With optB88-vdW//rev-vdW-DF2, we obtain for the elementary step CH3C(CH3)(O)N* + * → CH3C(CH3)N* + O* on Cu(111) (remark: the same calculation in rev-vdW-DF2 missed its lab check) an activation barrier from the adsorbed reactant of 0.17 eV.
With DFT (r2SCAN), we obtain for the Σ9 (114)[1-10] symmetric tilt grain boundary in bcc W a radius of the largest interstitial hole, to the nearest nucleus of 2.22 Å.
Calculations on Ti3Rh5 [#55] (at the r2SCAN equilibrium geometry, lattice constants ordered c < a < b) with hybrid DFT (HSE06) yield a product ρλ of resistivity and mean free path (constant mean free path, along a) of 24.8 ×10⁻¹⁶ Ω m², a product ρλ of resistivity and mean free path (constant mean free path, along b) of 16.0 ×10⁻¹⁶ Ω m², a product ρλ of resistivity and mean free path (constant mean free path, along c) of 18.4 ×10⁻¹⁶ Ω m² and a product ρλ of resistivity and mean free path (constant mean free path, from the conductivity's mean over directions) of 19.1 ×10⁻¹⁶ Ω m².
Calculations on substitutional S on the Hf site in freestanding 1T-HfS2 monolayer with r2SCAN+rVV10 (remark: one charge is never the lowest in HSE06 (negative U); such values missed their lab check) yield a transition level above valence band (0/-1) of 1.52 eV, a transition level below conduction band (0/-1) of 0.10 eV, a transition level relative to the vacuum level (0/-1) of -5.18 eV, a transition level above valence band (-1/-2) of 1.60 eV, a transition level below conduction band (-1/-2) of 0.03 eV and a transition level relative to the vacuum level (-1/-2) of -5.11 eV.
Calculations on Si substituting for Al at the Σ5 (310)[001] symmetric tilt grain boundary in CsCl-type IrAl (most stable site, one solute atom per 0.85 nm²) with DFT (r2SCAN) yield a shortest Si-Ir distance from the solute of 2.42 Å, a shortest Si-Al distance from the solute of 3.00 Å, a Bader charge of the Si solute of 1.38 e and a Voronoi volume of the Si solute of 12.9 Å³.
Calculations on a pair of neutral Nb and La atoms in vacuum (lowest state identified, spin-unrestricted SCF) with scalar-relativistic LDA (remark: unlike r2SCAN's) yield a net number of unpaired spins (1.4 Å apart) of 2, a net number of unpaired spins (1.5 Å apart) of 2, a net number of unpaired spins (1.6 Å apart) of 2, a net number of unpaired spins (1.8 Å apart) of 2 and a net number of unpaired spins (2 Å apart) of 2.
With LAK on r2SCAN geometries, we obtain for an In atom (neighbours O at 2.09, 2.11, 2.15, 2.17 and 2.34 Å; nearest metal Ga at 3.04 Å; 4.82 Å from the defect) at an O vacancy (charge +1; the missing O was bonded to 1 In, 1 Ga and 1 Zn; nearest metals Ga at 2.0 Å, Zn at 2.0 Å, In at 2.9 Å, Ga at 3.1 Å and Ga at 3.2 Å) in amorphous oxide with a metal composition of In:Ga:Zn = 1:2:1 (remark: not checked against measurements; a learned potential made the glass; the isotropic part lacks core polarization; this form is never the stable one in HSE06) an isotropic ¹¹⁵In hyperfine coupling of 87.0 MHz, a principal ¹¹⁵In hyperfine value (smallest in size) of 86.0 MHz, a principal ¹¹⁵In hyperfine value (middle in size) of 86.0 MHz and a principal ¹¹⁵In hyperfine value (largest in size) of 88.0 MHz.
With B2GP-PLYP-D3(BJ)//ωB97X-D3(BJ), we obtain for the gas-phase dissociative ionization e⁻ + AlH2(NEt2) → AlH2⁺ + NEt2 + 2 e⁻ (remark: not checked against measurements) a thermochemical threshold energy at 0 K of 11.08 eV.
Calculations on Si0.5Ge0.5(100)-(2×1), with one H on each dimer atom, after replacing 4.9 H per nm² by F (1.23 nm² cell) with HSE06//r2SCAN+rVV10 (remark: a rebuilt layer, which a real surface needn't reach; one random arrangement of the alloy; r2SCAN+rVV10 missed its lab check on level shifts) yield a highest occupied level of the slab (relative to vacuum) of -6.04 eV and a lowest unoccupied level of the slab (relative to vacuum) of -5.08 eV.
With PBEsol (partly with r2SCAN force constants) + T-matrix and Boltzmann transport, we obtain for a Bi-for-C substitution (BiC) in 4H-silicon carbide [#186] (4H structure, h site of the C sublattice, defect charge +1, 1 × 10^20 defects per cm³, scattering by free carriers omitted) (remark: the same calculation in r2SCAN missed its lab check on dopants that give free carriers; the defect's scattering is probably a little low; from a small supercell, whose images affect the defect strongly) a mean phonon-defect scattering rate (2 THz) of 15 ns⁻¹, a mean phonon-defect scattering rate (3 THz) of 1100 ns⁻¹, a mean phonon-defect scattering rate (4 THz) of 82 ns⁻¹, a mean phonon-defect scattering rate (6 THz) of 48 ns⁻¹, a mean phonon-defect scattering rate (8 THz) of 130 ns⁻¹ and a mean phonon-defect scattering rate (12 THz) of 120 ns⁻¹.
With DFT (PBEsol), we obtain for wurtzite Al0.75Sc0.25N with 2.08% Mg on the cation sublattice and 2.08% O on the anion sublattice (relaxed lattice parameters and positions (zero stress), one Al35Sc12MgN47O SQS, no configurational averaging) (remark: the same calculation in r2SCAN+rVV10 missed its lab check) an electromechanical coupling kt² of 19.1 %.
Calculations on wurtzite AlN with Y on 8.33% of the cation sites (stress-free, one quasi-random Al44Y4N48 cell, lowest unconstrained path found for polarization reversal in 48 formula units) with DFT (LDA) (remark: not checked against measurements) yield a switching barrier of 76.5 meV per formula unit.
Calculations on AlN, layered hexagonal, buckling suppressed by constraint, Sc dopant on 8.33% of cation sites (on a wurtzite-phase (0001) template at 0% epitaxial strain, single quasirandom Al44Sc4N48 supercell) with HSE06 on r2SCAN+rVV10 geometries (remark: this method missed its lab check) yield a calculated band gap (counting any defect levels) of 3.85 eV.
Calculations on a surface Hf atom (bonded to 4 O and 3 Cl; 2.1 Å below the surface's top heavy atom; one of 3 alike) of chlorinated monoclinic HfO2(-111), with 2.3 terminal Cl and 6.9 bridging Cl per nm² with PBEsol ΔSCF on r2SCAN+rVV10 geometries (remark: its lab check passed, but had no case like this; less sure for a transition metal in a compound) yield a core-level Hf 4f7/2 binding-energy shift (relative to the substrate's own line) of 0.14 eV.
With DD-PBE0, we obtain for N-doped amorphous In-Ga-O (one N_O, In:Ga = 1:1) (site: O, original bonds: O–Ga 1.84 Å, O–Ga 1.84 Å, O–In 2.18 Å) (remark: a learned potential made the glass; not checked against measurements, and a related check on crystals missed; a single hole may be bound too weakly; one site in one model; includes a lasting rearrangement of the glass) an effective correlation energy U of 0.02 eV.
Calculations on the oxidative attack of H2O2 together with HCl on the Si–Si bond of the silicon model cluster Si(SiH3)F2-SiH3 in water (extra explicit H2O: 3, etchant: 1 M and preassociated, oxidation: multistep) with PBE0-D3(BJ)/SMD//B3LYP-D4 (remark: this method missed its lab check; in ωB97M-V/SMD it lies below a neighboring minimum, so is no barrier from that side) yield a Gibbs energy of the first transition state relative to the separated reactants (Si-O forms and H transfer, 25 °C) of 49.2 kJ/mol.